DFT results

Compound	Symmetry	Case	Theory	Remark	Result	experiment
WZ GaAs	-	Ni_Ga, 1 in 18	r²SCAN+rVV10	doubtful: the moment doesn't fit the electron count, so bands are partly filled on this k-mesh	computed widest gap near the Fermi level 0.508 eV; computed gap between filled and empty levels 0.000 eV	undoped GaAs (F-43m): band gap = 1.42 eV (300 K, bulk)
Ag2CdSiS3Se	Cm	As substituting for Se, 1 in 4	HISS	doubtful	computed widest gap near the Fermi level 1.276 eV	-